First-principles data

Task: estimate the hybrid DFT (HSE06) result for Sr2Cu6As5 [I4/mmm].
Answer: density of electronic states g(E) within roughly 0.4 eV on either side of the Fermi level 0.189 states/eV per atom

Q: What does DFT (r2SCAN) give for the (0 1 0) facet of CsLiCdO2 [P-1] (5.6 Å slab)?
A: The calculated band-gap energy is 1.82 eV.

Task: estimate the HSEsol result for the (0 1 0) facet of MgHgZnTe3 [Cm] (6.7 Å slab).
Answer: calculated band-gap energy 2.33 eV

Task: estimate the DFT-PBEsol result for Au substituting for Pt (next to 8 Pt and 4 W) in WPt6Ni [P4/mmm] (1 in 24).
Answer: density of electronic states g(E) within roughly 0.4 eV on either side of the Fermi level 1.067 states/eV per atom, near-EF spin polarization -15.72 %, net spin magnetization integrated over the cell 2.594 μB and largest single-site spin moment (m_max) 0.433 μB

Q: What does PET-MAD-S 1.6 (machine-learned potential) give for the (100) surface of BaNiGe [Pnma] (11.7 Å film)?
A: The surface energy σ is 0.73 J m⁻².

Task: estimate the r²SCAN+SOC result for the (1 1 0) facet of Li4UO5 [I4/m] (4.7 Å slab) (remark: doubtful: it includes the strain energy of another functional's geometry).
Answer: surface energy σ 0.64 J m⁻²

Q: What does DFT (r2SCAN) give for Zn incorporated on the Li sublattice in LiCd2GaSe4 [I-4] (1-in-4 replacement)?
A: The lattice parameter a is 5.958 Å, the lattice parameter c is 11.78 Å, the ⟨d⟩ from the doped site to its 4 NNs is 2.488 Å and the relative variation of the volume per atom is 1.211 %.

Task: estimate the hybrid DFT (HSE06) result for Li incorporated on the Au sublattice in TiAu4 [C2/m] (1-in-24 replacement) (remark: doubtful: the average over energy may be far from the value at the Fermi level itself, and can even change the other way).
Answer: density of electronic states g(E) within roughly 0.4 eV on either side of the Fermi level 0.422 states/eV per atom

Task: estimate the DFT (LDA) result for a film with its surfaces parallel to the (100) planes of MgZrSb (slab thickness of about 11 Å, indexed in the ordered cell, Mg atoms nearest the surface replaced with In).
Answer: workfunction 4.20 eV

Q: What does BEEF-vdW give for AgBS2 [C2/c] (remark: doubtful: it includes the strain energy of another functional's geometry)?
A: The E_f is -0.31 eV/atom.

Task: estimate the hybrid DFT (HSE06) result for P incorporated on the Se sublattice (site 1 of 3) in Cu3SbSe4 [Pmn21] (1-in-16 replacement).
Answer: density of electronic states g(E) within roughly 0.4 eV on either side of the Fermi level 0.183 states/eV per atom

Q: What does DFT (r2SCAN) give for the (1 0 0) facet of Y4BiTe3 [I4/mmm] (15.3 Å slab)?
A: The density of electronic states g(E) within roughly 0.2 eV on either side of the Fermi level is 0.453 states/eV per atom.

Q: What does DFT-PBEsol give for Ir4Ni [C2/m]?
A: The density of electronic states g(E) within roughly 0.4 eV on either side of the Fermi level is 1.159 states/eV per atom.

Task: estimate the rSCAN result for a neutral Zr vacancy in C15 ZrCo2 [Fd-3m] (24-atom cell).
Answer: density of electronic states g(E) within roughly 0.4 eV on either side of the Fermi level 1.297 states/eV per atom

Q: What does DFT-PBEsol give for a 2D form of SnZnS2 (remark: doubtful)?
A: The electron affinity χ is 4.17 eV.

Q: What does DFT-PBEsol give for SrPd2InSi [P4/nmm]?
A: The C33 is 132.3 GPa, the C44 is 37.33 GPa and the VRH Poisson's ratio is 0.354.

Task: estimate the PBEsol+DMFT result for the (1 0 0) facet of BaCoNiP2 [I-4m2] (5.7 Å slab).
Answer: largest long-lived d-shell local moment in the paramagnetic state 0.171 μB, max. instantaneous d moment 1.401 μB and quasiparticle mass renormalisation 1.193

Q: What does MS1 give for magnesium tin nitride [I-42d]?
A: The harmonic average of the effective mass of holes over crystal directions is 0.399 mₑ.

Q: What does DFT (LDA) give for the (1 1 0) facet of TaCoAl2 [P4/mmm] (12.0 Å slab)?
A: The workfunction is 4.45 eV.

Task: estimate the DFT (r2SCAN) result for the (10-10) surface of Sc3Pt2Ga3 [P-62m] (18.3 Å film).
Answer: surface energy σ 1.65 J m⁻²

Q: What does HISS give for the (10-10) facet of Zr2Sn [P63/mmc] (8.7 Å slab) (remark: doubtful: it includes the strain energy of another functional's geometry)?
A: The surface energy σ is 1.87 J m⁻².

Measurements on SiO2 (phase not stated) find a band gap of 9.0 eV (indirect).
Q: What does CAM-B3LYP give for SiO2 [Ibam]?
A: The calculated largest energy gap near the Fermi level is 10.66 eV and the calculated E_gap (HOMO-LUMO) is 10.66 eV.

Q: What does r²SCAN+D3(BJ)-ATM give for a neutral N vacancy in pyrite-type PdN2 [Pa-3] (48-atom cell, Pd-rich) (remark: doubtful)?
A: The formation energy is 2.98 eV.

Task: estimate the DFT (r2SCAN) result for the (11-20) surface of Ru2IrCo4 [R3m] (6.5 Å film).
Answer: total magnetic moment per atom 1.35 μB/atom